Sc2Pd2Ag (P4/mbm), Zn substituting for Pd, 1 in 12
functional: DFT (LDA)
near-Fermi-level density of states (DOS, window half-width ≈ 0.4 eV): 0.697 states/eV per atom

tetragonal Sr2AuAg3Al4 (P-4m2), neutral Al vacancy defect (Vac_Al) (site 1 of 3), 30 atoms/cell
functional: hybrid DFT (HSE06)
near-Fermi-level density of states (DOS, window half-width ≈ 0.4 eV): 0.427 states/eV per atom

tetragonal Zr5Ga3 (I4/mcm)
functional: hybrid DFT (HSE06)
near-Fermi-level density of states (DOS, window half-width ≈ 0.4 eV): 0.804 states/eV per atom

rhombohedral Ti3Ni4 (R-3)
functional: HISS
near-Fermi-level density of states (DOS, window half-width ≈ 0.4 eV): 0.448 states/eV per atom

YSc2Pt9 (P4/mmm)
functional: hybrid DFT (HSE06)
near-Fermi-level density of states (DOS, window half-width ≈ 0.4 eV): 0.535 states/eV per atom

VPt4SSe9 (P3m1), neutral Pt vacancy (site 3 of 4), 45-atom cell
functional: r2SCAN+D3(BJ)-ATM
near-Fermi-level density of states (DOS, window half-width ≈ 0.4 eV): 0.427 states/eV per atom
spin polarisation of the electronic states near the Fermi level: 32.65 %
net μ_spin per cell: 3.914 Bohr magnetons
maximum atom-resolved spin moment: 1.679 Bohr magnetons

ScPd7P2 (I4/mmm), Pt substituting for Pd (10-fold site), 1 in 35
functional: DFT (r2SCAN)
near-Fermi-level density of states (DOS, window half-width ≈ 0.4 eV): 0.355 states/eV per atom

rhombohedral SrMo8C9 (R3m), dopants far apart
functional: r2SCAN-L
near-Fermi-level density of states (DOS, window half-width ≈ 0.4 eV): 0.488 states/eV per atom

hexagonal Ti4AlAsN2 (P-6m2), neutral N vacancy defect (Vac_N), 32 atoms/cell
functional: DFT (PBEsol)
near-Fermi-level density of states (DOS, window half-width ≈ 0.4 eV): 0.547 states/eV per atom

tetragonal CrHfCN (P4/mmm), W replacing Hf (W_Hf), on 1 of 8 sublattice sites
functional: DFT (PBEsol)
near-Fermi-level density of states (DOS, window half-width ≈ 0.4 eV): 0.347 states/eV per atom
net μ_spin per cell: 0.000 Bohr magnetons
maximum atom-resolved spin moment: 2.237 Bohr magnetons

tetragonal Ba4Sc2TaSnO12 (I4/mmm)
functional: DFT (r2SCAN)
near-Fermi-level density of states (DOS, window half-width ≈ 0.4 eV): 0.522 states/eV per atom
Ba2ScSnO6–Ba2ScTaO6 mixing energy (P4/mmm endmembers as reference): -18.09 meV atom⁻¹

monoclinic Co2Ag2CuRu (C2/m)
functional: DFT (r2SCAN)
near-Fermi-level density of states (DOS, window half-width ≈ 0.4 eV): 0.598 states/eV per atom
spin polarisation of the electronic states near the Fermi level: -45.71 %
maximum atom-resolved spin moment: 2.085 Bohr magnetons

rhombohedral Ti2WNb2C5 (R3m)
functional: optB88-vdW
near-Fermi-level density of states (DOS, window half-width ≈ 0.4 eV): 0.334 states/eV per atom

monoclinic Cd4SnSe5 (C2/m)
functional: hybrid DFT (HSE06)
near-Fermi-level density of states (DOS, window half-width ≈ 0.4 eV): 0.077 states/eV per atom

cubic Ti3Al (Pm-3n)
functional: OFR2
near-Fermi-level density of states (DOS, window half-width ≈ 0.4 eV): 1.432 states/eV per atom

Ca2Ir5B4 (Fmmm), neutral Ir vacancy (site 3 of 3), 44-atom cell
functional: OFR2
near-Fermi-level density of states (DOS, window half-width ≈ 0.4 eV): 0.320 states/eV per atom